Calculated properties

When the reaction SiH2(g) + Cl* → SiH2Cl* (insertion in a surface bond) at a surface Sn atom next to Ge on Ge(001)-(2×1):Cl (2.56 nm² cell) is calculated with r²SCAN+rVV10 (remark: a structure isn't fully relaxed), the ΔZPE of the transition state relative to the separated reactants is 0.16 eV, the change in zero-point energy on adsorption, before reaction is 0.17 eV and the ZPE(product) − ZPE(separated reactants) is 0.18 eV. We ran r²SCAN+rVV10 on the reaction Si-C + CH3OH → Si-OCH3 + H-C of one molecule with one Si-C bond in amorphous SiBCN network in which 8% of the atoms are hydrogen (simulation cell Si$_{28}$B$_{24}$N$_{54}$C$_8$H$_{10}$) (at one 1.9 Å bond picked as typical, with the attacked Si bonded to 3 N and 1 C, and the leaving C to 2 B and 2 Si at angles of 99°, 107° and 119° to the bond) (remark: the glass is a bond-switching model; other bonds change too; this glass's gap and easiest reactions may be those of defects; the highest of 2 saddles) and found that its ZPE of the transition state minus that of the free gas and the empty glass is 0.02 eV. When the reaction Ge-Se + HCl → Ge-Cl + H-Se of one molecule with one Ge-Se bond in amorphous GeSe2 (at one 2.4 Å bond picked for a low product, with the attacked Ge bonded to 4 Se, and the leaving Se to 2 Ge at an angle of 79° to the bond) is calculated with r²SCAN+rVV10 (remark: a learned potential made the glass; the highest of 3 saddles), the ZPE of the transition state minus that of the free gas and the empty glass is 0.00 eV. When the reaction Ge-O + HBr → Ge-Br + H-O of one molecule with one Ge-O bond in vitreous GeO$_2$ (at one 1.74 Å bond picked as typical, with the attacked Ge bonded to 4 O, and the leaving O to 2 Ge at an angle of 127° to the bond) is calculated with r²SCAN+rVV10 (remark: a learned potential made the glass; rough, as the saddle's unstable mode wasn't resolved; the attacked bond doesn't fully break; a higher saddle may lie on the way), the ZPE of the transition state minus that of the free gas and the empty glass is 0.15 eV. When the reaction Ta-O + CH3OH → Ta-OCH3 + H-O of one molecule with one Ta-O bond in vitreous Ta$_2$O$_5$ (at one 1.9 Å bond picked for a low transition state, with the attacked Ta bonded to 6 O, and the leaving O to 2 Ta at an angle of 130° to the bond) is calculated with r²SCAN+rVV10 (remark: a learned potential made the glass; other bonds change too; the attacked bond doesn't fully break), the ZPE of the transition state minus that of the free gas and the empty glass is 0.01 eV and the zero-point vibrational energy correction to the reaction energy (isolated molecule and bare glass as reactants) is 0.10 eV. We ran r²SCAN+rVV10 on the reaction Si-O + H2S → Si-SH + H-O of one molecule with one Si-O bond in porous OSG (SiCOH) network of composition Si$_{27}$C$_{18}$O$_{45}$H$_{54}$ with three Si atoms for every two methyl groups (at one 1.61 Å bond picked for a low transition state, with the attacked Si bonded to 4 O, and the leaving O to 2 Si at an angle of 146° to the bond) (remark: the glass is a bond-switching model; rough, as the saddle's unstable mode wasn't resolved) and found that its ZPE of the transition state minus that of the free gas and the empty glass is 0.10 eV. When the reaction Si-N + HBr → Si-Br + H-N of one molecule with one Si-N bond in vitreous Si$_4$O$_5$N$_2$ (at one 1.73 Å bond picked as typical, with the attacked Si bonded to 3 O and 1 N, and the leaving N to 3 Si at angles of 111° and 117° to the bond) is calculated with r²SCAN+rVV10 (remark: a learned potential made the glass; the highest of 2 saddles; the attacked bond doesn't fully break), the ZPE of the transition state minus that of the free gas and the empty glass is 0.00 eV. We ran r²SCAN+rVV10 on the reaction Si-O + H2S → Si-SH + H-O of one molecule with one Si-O bond in organosilicate glass (SiCOH) with one methyl group to each Si (modelled as Si22C22O33H66) (at one 1.62 Å bond picked as typical, with the attacked Si bonded to 3 O and 1 C, and the leaving O to 2 Si at an angle of 148° to the bond) (remark: the glass is a bond-switching model; rough, as the saddle's unstable mode wasn't resolved) and found that its ZPE of the transition state minus that of the free gas and the empty glass is 0.11 eV. When the etch step (*N)SiF3 + HCl(g) → *NH + SiClF3(g) (HCl breaking the last Si-N back bond; once the site has reacted with 2 HF) on Si$_3$N$_4$ (amorphous, surface NH$_2$: 4.3 nm⁻², surface NH: 4.3 nm⁻²) (at the Si that starts bonded to F at 1.57, F at 1.58, F at 1.59 and N at 1.68 Å, whose 1.68 Å bond breaks, 1.16 nm² cell) is calculated with r²SCAN+rVV10 (remark: one patch of a glass that a learned potential made; one site of one small amorphous model; the reference surface relaxed to a lower form; the surface is metastable, as it has a lower form), the ZPE(TS) − ZPE(separated reactants) is -0.02 eV. When the reaction Si-O + CH3OH → Si-OCH3 + H-O of one molecule with one Si-O bond in organosilicate glass (SiCOH) with CH3/Si = 1/3 (Si$_{30}$C$_{10}$O$_{55}$H$_{30}$ model) (at one 1.6 Å bond picked as typical, with the attacked Si bonded to 4 O, and the leaving O to 2 Si at an angle of 147° to the bond) is calculated with r²SCAN+rVV10 (remark: the glass is a bond-switching model; leaves out any barrier to the bond's final parting), the ZPE of the transition state minus that of the free gas and the empty glass is -0.04 eV. When the reaction Si-O + H2S → Si-SH + H-O of one molecule with one Si-O bond in amorphous organosilicate dielectric (SiCOH) with a CH$_2$ bridge fraction of 0.25 (model composition Si$_{32}$C$_{16}$O$_{48}$H$_{32}$) (at one 1.64 Å bond picked for a low transition state, with the attacked Si bonded to 3 O and 1 C, and the leaving O to 2 Si at an angle of 135° to the bond) is calculated with r²SCAN+rVV10 (remark: the glass is a bond-switching model; rough, as the saddle's unstable mode wasn't resolved), the ZPE of the transition state minus that of the free gas and the empty glass is 0.09 eV. When the reaction O-W(NtBu)2(NMe2)* + O3 → O-W(NtBu)2(NMeCH2-OOOH)* (oxidant's insertion; following O-H* + W(NtBu)2(NMe2)2 → O-W(NtBu)2(NMe2)* + HNMe2; the grafted W is bonded to one O of the surface) on hydroxylated α-cristobalite SiO$_2$(101) with 4.9 single silanols per nm² (1.63 nm² cell) is calculated with r²SCAN+rVV10, the ΔZPE of the transition state relative to the separated reactants is -0.09 eV and the ZPE(product) − ZPE(separated reactants) is 0.13 eV. When the reaction As-As + HCl → As-Cl + H-As of one molecule with one As-As bond in amorphous As2Se3 (at one 2.55 Å bond picked for a low transition state, with the attacked As bonded to 2 Se and 1 As, and the leaving As to 1 Se and 2 As at angles of 85° and 101° to the bond) is calculated with r²SCAN+rVV10 (remark: a learned potential made the glass; the highest of 2 saddles; a higher saddle may lie on the way), the ZPE of the transition state minus that of the free gas and the empty glass is 0.03 eV. We ran r²SCAN+rVV10 on the reaction Si-H + HBr → Si-Br + H2 of one molecule with one Si-H bond in amorphous silicon nitride with excess silicon and 13 at.% incorporated H (SiN:H, simulated as Si$_{52}$N$_{56}$H$_{16}$) (at one 1.48 Å bond picked as typical, with the attacked Si bonded to 1 H, 2 N and 1 Si, and the leaving H to 1 Si) (remark: the glass is a bond-switching model; the highest of 3 saddles; rough, as the saddle's unstable mode wasn't resolved; a higher saddle may lie on the way) and found that its ZPE of the transition state minus that of the free gas and the empty glass is 0.09 eV. We ran r²SCAN+rVV10 on the reaction Zn-O + H2 → Zn-H + H-O of one molecule with one Zn-O bond in amorphous InGaZnO4 (at one 2.06 Å bond picked as typical, with the attacked Zn bonded to 5 O, and the leaving O to 2 Zn and 2 In at angles of 84°, 115° and 138° to the bond) (remark: a learned potential made the glass; reducing the cations instead may be far more favourable) and found that its ZPE of the transition state minus that of the free gas and the empty glass is 0.12 eV. We ran r²SCAN+rVV10 on the reaction Si-OH + HBr → Si-Br + H2O of one molecule with one Si-OH bond in amorphous Si$_{36}$O$_{75}$H$_6$ cell representing SiO$_2$ with one OH per six silicon atoms (at one 1.61 Å bond picked as typical, with the attacked Si bonded to 4 O, and the leaving O to 1 H and 1 Si at an angle of 120° to the bond) (remark: the glass is a bond-switching model; rough, as the saddle's unstable mode wasn't resolved; leaves out any barrier to the bond's final parting) and found that its ZPE of the transition state minus that of the free gas and the empty glass is 0.09 eV. When the reaction Te-O + H2O → Te-OH + H-O of one molecule with one Te-O bond in amorphous TeO2 (at one 2.11 Å bond picked for a low transition state, with the attacked Te bonded to 4 O, and the leaving O to 2 Te at an angle of 125° to the bond) is calculated with r²SCAN+rVV10 (remark: a learned potential made the glass; other bonds change too), the ZPE of the transition state minus that of the free gas and the empty glass is -0.01 eV and the zero-point vibrational energy correction to the reaction energy (isolated molecule and bare glass as reactants) is 0.08 eV. When the etch step Cl(g) → Cl (on its neighbour Si), with none of the surface's bonds parted (the first reaction of Cl• near the C-Si back bond of (*Si)2(*SiCl)CCl; C in place of the reacting Si atom) on (2×1) Si(100) with Cl on every dimer atom, one each (1.18 nm² cell) is calculated with r²SCAN+rVV10 (remark: its electronic state is in doubt; the etchant has already bound at the start; the saddle may be that of another motion; without the halogen atom's spin-orbit coupling), the zero-point correction to the apparent activation barrier, measured from the separated reactants is 0.00 eV. When the reaction Ge-Ge + HCl → Ge-Cl + H-Ge of one molecule with one Ge-Ge bond in vitreous GeSe (at one 2.52 Å bond picked as typical, with the attacked Ge bonded to 4 Ge, and the leaving Ge to 2 Se and 2 Ge at angles of 85°, 114° and 120° to the bond) is calculated with r²SCAN+rVV10 (remark: a learned potential made the glass; other bonds change too), the ZPE of the transition state minus that of the free gas and the empty glass is -0.05 eV and the zero-point vibrational energy correction to the reaction energy (isolated molecule and bare glass as reactants) is 0.06 eV. When the reaction B-O + H2 → B-H + H-O of one molecule with one B-O bond in BSG oxide with a 4:15 B-to-Si atomic ratio (simulation cell Si$_{30}$B$_8$O$_{72}$) (at one 1.36 Å bond picked as typical, with the attacked B bonded to 3 O, and the leaving O to 1 B and 1 Si at an angle of 125° to the bond) is calculated with r²SCAN+rVV10 (remark: the glass is a bond-switching model; the attacked bond doesn't fully break), the ZPE of the transition state minus that of the free gas and the empty glass is 0.15 eV and the zero-point vibrational energy correction to the reaction energy (isolated molecule and bare glass as reactants) is 0.28 eV. We ran r²SCAN+rVV10 on the reaction Si-C + HBr → Si-Br + H-C of one molecule with one Si-C bond in amorphous Si$_{40}$C$_{44}$H$_{60}$ (SiC:H, [H] = 42 at.%) (at one 1.88 Å bond picked as typical, with the attacked Si bonded to 4 C, and the leaving C to 2 H and 2 Si at angles of 107°, 108° and 111° to the bond) (remark: the glass is a bond-switching model; a higher saddle may lie on the way) and found that its ZPE of the transition state minus that of the free gas and the empty glass is 0.13 eV. When the reaction AsH3(g) → AsH2* + H* (dissociative adsorption; AsH2 goes to the Ge atom and H to the P atom) at the two atoms of one dimer (bare Ge and bare P) on clean Ge(001)-2×1 (2.56 nm² cell) is calculated with r²SCAN+rVV10, the ΔZPE of the transition state relative to the separated reactants is -0.03 eV and the ZPE(product) − ZPE(separated reactants) is 0.07 eV.